Calculated properties

## AuInTe2, neutral Te-on-In antisite in a sheet, 32-atom cell, from the pure elements
MACE-MPA-0+D3(BJ) (machine-learned potential) results
E$_{form}$: 1.9 eV

## rhombohedral MgIn$_{2}$SnO$_{6}$ (R3)
MACE-MPA-0 (machine-learned potential) results
Voigt–Reuss–Hill shear modulus: 68.64 GPa
isotropic Young's modulus in the Voigt–Reuss–Hill (VRH) scheme: 177.7 GPa
elastic stiffness constant C$_{11}$: 259.7 GPa
elastic stiffness constant C$_{12}$: 119.1 GPa
elastic stiffness constant C$_{13}$: 86.83 GPa
elastic stiffness constant C$_{33}$: 206.9 GPa

## SrCaAuAg, (110) surface slab, thickness ~8 Å, Cu replacing the outermost Ag atoms
rev-vdW-DF2 results
workfunction: 2.8 eV

## tetragonal Ti$_{2}$TaGe (P4/mmm), (110) face, 11.7 Å thick
HSE12+SOC results
calculated energy gap: 0.0 eV

## tetragonal ordered Ag$_{2}$Te$_{0.5}$Se$_{2.5}$ (I4/m), Bi dopant on a Se site (next to 5 Ag and 1 Te), 1 in every 15 substituted
mBEEF results
electronic DOS in a window of about ±0.4 eV centered on the Fermi energy: 0.421 states/eV per atom

## monoclinic AgAuS (P2$_{1}$/m), As dopant on a S site, 1 in every 12 substituted
r2SCAN+D3(BJ) results
a: 4.068 Å
b lattice parameter: 5.996 Å
cell length c: 5.791 Å
doped-site bond distance d$_{avg}$, averaged over the 4 nearest neighbours: 2.504 Å
atomic volume change ΔΩ/Ω$_{0}$: -1.086 %

## Mg2AgInSe4 (Cm)
PET-OMAD-S (machine-learned potential) results
cell volume per atom: 27 Å^3/atom

## cubic strontium nitride fluoride (Fd$\bar{3}$m)
PBEsol results
calculated energy gap: 1.4 eV